An As substitutional on P in tetragonal Cu<sub>2</sub>PS<sub>4</sub> (space group No. 121) (substitution level 1/8) was studied in r2SCAN+D3(BJ)+SOC (remark: doubtful: it includes the strain energy of another functional's geometry), where its substitution energy equals 0.96 eV. A Mo substitutional on Ta in hexagonal Ti<sub>5</sub>Ta (space group No. 189) (substitution level 1/6) was studied in GGA-PBEsol, where its substitution energy equals 0.15 eV.